hexagonal NiSc$_{6}$Sn$_{2}$ (P$\bar{6}$2m)
functional: DFT (r2SCAN)
permittivity at 633 nm (ε1): 3.4
permittivity at 633 nm (ε2): 10

tetragonal In$_{2}$Pt$_{9}$Y (P4/mmm)
functional: DFT (r2SCAN)
permittivity at 633 nm (ε1): 2.4
permittivity at 633 nm (ε2): 35